Calculated properties

Q: What does r2SCAN give for Cu4Si in Cmcm?
A: The incompressibility is 164 GPa.

Q: What does r2SCAN give for Fe5Pt4Au in No. 123?
A: The ρ_calc is 14.79 g/cm^3, the formation energy with respect to competing phases is 28 meV atom⁻¹, the cohesive energy (E_coh) is 5.20 eV per atom and the Fermi-level density of states is 0.63 per eV per atom.

Q: What does r2SCAN give for TaNbC2 in P4/nmm?
A: The ρ_calc is 11.06 g/cm^3, the formation energy with respect to competing phases is 19 meV atom⁻¹, the cohesive energy (E_coh) is 8.07 eV per atom and the Fermi-level density of states is 0.33 per eV per atom.

Task: estimate the r2SCAN result for a neutral Va_O center in Ni2Th13O24 in No. 123 (O-rich).
Answer: E_f 6.77 eV

Q: What does r2SCAN give for ZrTaO4 in No. 14?
A: The ρ_calc is 7.54 g/cm^3, the formation energy with respect to competing phases is 116 meV atom⁻¹, the cohesive energy (E_coh) is 7.34 eV per atom and the Fermi-level density of states is 0.49 per eV per atom.

Q: What does r2SCAN give for the (010) surface of LuHf2Pt3Sn2Bi in Imm2?
A: The specific surface energy is 1.65 J/m².

Task: estimate the r2SCAN result for K6Hf12N17 in P2/m.
Answer: ρ_calc 8.67 g/cm^3, formation energy with respect to competing phases 64 meV atom⁻¹, cohesive energy (E_coh) 6.19 eV per atom and Fermi-level density of states 0.19 per eV per atom

Task: estimate the r2SCAN result for Be2TaN3 in No. 36.
Answer: modulus of elasticity in shear 84 GPa and tensile modulus 216 GPa

Q: What does r2SCAN give for a P_S center in RbZn3GaS5 in No. 17?
A: The room-temperature linewidth of the acceptor emission band is 0.45 eV.

Q: What does r2SCAN give for RbBa4Nb13O22 in I4mm?
A: The cell volume per atom is 13.7 Å3/atom.

Task: estimate the r2SCAN result for Zr5In4 in I4/mmm (no spin).
Answer: enthalpy of formation -0.24 eV per atom

Q: What does r2SCAN give for Tm3Pt2Ga9 in No. 71?
A: The enthalpy of formation is -0.74 eV per atom.

Task: estimate the r2SCAN result for a Ca18HfOsMo4O36(10-12) slab in No. 147.
Answer: specific surface energy 1.04 J/m²

Task: estimate the r2SCAN result for the (112) surface of ZrMnAl in Imma.
Answer: specific surface energy 1.92 J/m²

Task: estimate the r2SCAN result for an InBN2(103) slab in No. 122 (remark: may be polar).
Answer: specific surface energy 1.50 J/m²

Task: estimate the r2SCAN result for the (101) surface of Ti3GeO8 in P-4m2.
Answer: specific surface energy 0.83 J/m²